Crystal, Symmetry, System, Theory, Remark, Result
Cl diffusing through the bulk of bcc W, -, -, DFT (r2SCAN), this method missed its lab check, "activation energy of diffusion, Ea, with any defect formation energy included 3.98 eV"
CH3 adsorbed on Al-terminated θ-CuAl2(001) precovered with 8.2 CH3 per nm², -, 1.46 nm² cell, rev-vdW-DF2, "the surface itself rearranges; the layer rearranges into a higher form than its reference, and a lower one may exist", net Bader charge of the adsorbate -0.67 e; adsorbate-induced work function change 0.04 eV; harmonic ν_max of the adsorbate 3076 1/cm
"Cu(100), with half a layer of Cl in fourfold hollows (c(2×2))", -, "reaction BuSH → SBu* + H* (by S-H scission, on the surface's metal atoms; BuSH = butanethiol), 1.01 nm² cell", optB88-vdW//r2SCAN+rVV10, r2SCAN+rVV10 missed its lab check on barriers; other bonds change too, transition-state energy relative to the adsorbed state 1.60 eV; apparent activation energy relative to the separated reactants 1.06 eV
bare Ru(0001) surface, -, "bis(cyclopentadienyl)dimethylhafnium adsorbed on a full inhibitor layer of pyridine (bound by pyridine → pyridine*; 2.5 per nm²), less one molecule per cell,, 1.57 nm² cell", transition-state theory on rev-vdW-DF2//r2SCAN+rVV10, not checked against measurements; with estimated vibrations, molecular desorption activation energy from the local Arrhenius slope at 250 °C 1.52 eV; log10 of the rate coefficient for molecular desorption in s⁻¹ at 150 °C 2.2; log10 of the rate coefficient for molecular desorption in s⁻¹ at 250 °C 5.7; log10 of the rate coefficient for molecular desorption in s⁻¹ at 350 °C 8.0
a-InGaZnO₄ at a low density of 5.24 g/cm³, -, "O atom (bonded to 2 In and 1 Ga; 3.68 Å from the defect) at an O vacancy holding one H (charge -1; as H on metal; the missing O was bonded to 2 In and 2 Zn; nearest metals In at 1.5 Å, In at 2.1 Å, Zn at 2.5 Å, Zn at 2.6 Å and Ga at 3.9 Å)", DFT (r2SCAN), "not checked against measurements; a learned potential made the glass; metals trap two of the electrons, and in HSE06 such forms are almost never as stable as charge +1; without the cell's charged background, about 0.2 eV higher per unit of positive charge; with the core hole its sign may differ", "O 1s binding energy shift in the initial-state approximation, relative to the O mean in the pristine film -0.65 eV; initial-state O 1s core-level binding energy shift relative to the same atom in the defect-free structure 0.03 eV"
"1,2,4-triazole adsorbed on amorphous SiO2 with 2.1 OSiMe3 and 2.1 OH per nm²", -, "coverage 0.69 per nm², intact", HSE06-D3//r2SCAN+rVV10, "not checked against measurements; distant slab atoms move, so it may depend on the cell's size; one small patch, and a learned potential made the glass; the surface is metastable, as it has a lower form", adsorbate binding energy Eb (more negative = stronger binding) -0.82 eV
Hf₀.₅Zr₀.₅O₂ in the orthorhombic Pbcn structure with 6.25% Ce substitution on the cation sublattice, -, "clamped to the polar phase's (001) plane at -3% biaxial strain, in its own lowest orientation, one quasi-random Hf15Zr15Ce2O64 cell", DFT (r2SCAN), not checked against measurements, calculated VBM–CBM gap (counting any defect levels) 2.52 eV
H at the Σ3 (112)[1-10] symmetric tilt grain boundary in fcc Al, -, one solute atom per 0.78 nm², DFT (r2SCAN), not checked against measurements, "E_seg^FS (interstitial site in bulk Al → most stable site on either fracture surface, negative = bound) -0.82 eV"
gas-phase dissociation nPrSH⁻ (in loosely held pieces) → CH3CH2CH2S + H⁻, -, parent molecule: 1-propanethiol, ωB97M-V//ωB97X-D3(BJ), not checked against measurements; the ion is at best metastable, 0 K dissociation energy 2.24 eV
the gas-phase reaction SiMe3(NH2) → SiMe2(NH2) + Me, -, -, CCSD(T)//PBE0-D3(BJ), -, bond-breaking enthalpy at 298 K 380.1 kJ mol⁻¹
RuAl, Pm-3m, "Ar trapped at a vacancy of Ru, Ar next to 8 Al and 6 Ru", r2SCAN+rVV10 on rescaled r2SCAN geometries, "not checked against measurements; the small cell strains the interstitial, raising its energy", "Eb of interstitial Ar to the vacancy (no ZPE, Eb > 0 for attraction) 6.08 eV; vacancy trap binding energy for the argon interstitial (attraction positive, r2SCAN ZPVE included) 6.10 eV"
niobium (Nb), "Im3̄m, no. 229", "exchange of a solute Cu atom with a neighboring Nb vacancy, 2.86 Å jump with fractional vector 0.5, 0.5, 0.5", r2SCAN + a wind-force scattering model, this method missed its lab check; its sign is often wrong in transition metals, "electron-wind parameter K = ρZ_wind for I ∥ jump vector, counted negative when the wind drives the atom along the electron flow 45 micro-ohm cm"
splitting of CH₃NH* into CH₃* + NH* on the mixed nitrogen/titanium-terminated TiN(100) surface, -, -, rev-vdW-DF2, -, C-N separation at the saddle point for the dissociating bond 2.13 Å; magnitude of the TS imaginary frequency with the slab atoms held fixed 587 1/cm; q_Bader(ads) at the TS -0.84 e; ΔZPE‡ (forward) -0.15 eV
BHBr2 adsorbed on Mo(110), -, -, rev-vdW-DF2, "some starts fell apart, so it may be short-lived", change in zero-point energy upon adsorption -0.01 eV; net Bader charge of the adsorbate -0.81 e; Δφ on adsorption at 1.12 nm² per adsorbate -0.24 eV; harmonic ν_max of the adsorbate 1936 1/cm
gaseous Mo(NH2NH)Cp(CO)2, -, -, ωB97X-D3(BJ), -, net dipole moment 3.92 D
TiSi2, Cmcm, Si vacancy, DFT-PBEsol, the same calculation in r2SCAN missed its lab check on diffusion in compounds, "migration energy along a 0.68 eV; activation energy for diffusion along a (formation + migration), stoichiometric crystal at 300 °C 1.73 eV; activation energy for a-axis migration, measured from the lowest-lying metastable configuration on the path 0.51 eV; b-axis migration barrier 1.70 eV; Qb (formation plus migration), stoichiometric composition at 300 °C 2.74 eV; Em along c 0.28 eV"
"(OH + H)/Si(100)-(2×1) (one pair per dimer, all OH on one side of the row)", -, "B atom (bonded to 3 H, and to O of the surface) of intact adsorbed BH3, coverage 0.85 per nm²", r2SCAN on r2SCAN+rVV10 geometries, -, "ground-state partial charge on B from Bader analysis 1.88 e; B Bader charge (core-hole state, incl. hole charge) 0.22 e; number of electrons gained by the adsorbate on core-hole formation from Bader analysis, which overestimates the charge transfer 0.37"
amorphous indium gallium zinc oxide with an atomic ratio of In:Ga:Zn = 1:1:2, -, "O atom (neighbours Ga at 1.85 Å (which has 4 O), Ga at 1.86 Å (5 O), Zn at 2.05 Å (4 O); H at 2.14 Å; 2.14 Å from the defect) at interstitial H (charge 0; as H on metal; nearest metals Zn at 1.8 Å, Ga at 2.7 Å, Zn at 2.9 Å, In at 2.9 Å and In at 3.2 Å)", HSE06 on r2SCAN geometries, a learned potential made the glass; the structure isn't a minimum in HSE06; this form is never the stable one in HSE06, integrated s spin density within the atom's PAW sphere 0.006 electrons; p-orbital spin population in the atom's PAW sphere 0.067 electrons
an isolated pair of neutral Ca and Cs atoms, -, lowest electronic state found, scalar-relativistic r2SCAN, -, highest occupied molecular orbital (HOMO) energy at r = 2 Å -2.01 eV; highest occupied molecular orbital (HOMO) energy at r = 2.2 Å -2.17 eV; highest occupied molecular orbital (HOMO) energy at r = 2.4 Å -2.36 eV; highest occupied molecular orbital (HOMO) energy at r = 2.6 Å -2.42 eV; highest occupied molecular orbital (HOMO) energy at r = 2.8 Å -2.36 eV; highest occupied molecular orbital (HOMO) energy at r = 3 Å -2.24 eV
polar orthorhombic (Pca21) Hf0.5Zr0.5O2 with uncompensated vacancies on 1.56% of the O sites, -, "(001) film at +2% biaxial strain, one quasi-random Hf16Zr16O63 cell, single domain, axis 1 the long one and 3 along the polarization as counted from fluorite", DFT-PBEsol, not checked against measurements, "effective piezoelectric coefficient d33,f of a clamped film along the film normal -6.91 pm/V"
[TiO(C₂H₃O₂)(H₂O)₄]⁺ in aqueous solution, -, "distorted pentagonal bipyramidal, singlet, ligand bound by 2 carboxyl O; ligand, in any protonation state: acetate", B3LYP-D4/C-PCM with no outer waters, -, r(Ti–O_carboxyl) 2.138 Å; Ti–O_oxo distance 1.632 Å; shortest Ti–O(aqua) bond length 2.158 Å; longest Ti–OH2 bond length 2.308 Å
Si substituting for Ti at the coincidence interface of C54 TiSi2(001) with Si-terminated 3C-SiC(111), -, "one antisite atom per 0.59 nm², matched at 3:7 surface cells, rotated by 10.7°, SiC strained by 1.6% and 1%, with a the shortest axis and c the longest", DFT (r2SCAN), "not checked against measurements; an idealized interface, with no sites tried inside the SiC", "ΔE_seg (free surface) for an antisite atom moving from a bulk TiSi₂ substitutional site onto the TiSi₂ fracture surface, negative if bound -3.27 eV"
HfSiO4, I41/amd, "B on Si's site next to F on O's site, charge 0, Cs symmetry, local vibrational mode: the 3rd highest of 3, in a phonon gap", PBEsol at r2SCAN's lattice, "its lab check passed, but had no case like this", harmonic wavenumber 692 1/cm
clean monoclinic HfO₂(1̄11) surface, -, "surface Hf atom (bonded to 5 O, and to F of the adsorbate; 1.0 Å below the adsorbate-free surface's top heavy atom) beside the adsorbed product of the step MoF6 → MoF5* + F*, coverage 0.76 per nm²", r2SCAN ΔSCF on r2SCAN+rVV10 geometries, "its lab check passed, but had no case like this; its calibration, in a metal, may not carry over; the product may have lower forms; less sure for a transition metal in a compound", "Hf 4f7/2 binding energy (referenced to the vacuum level of the adsorbate-free surface, calibrated to one measured line) 22.12 eV"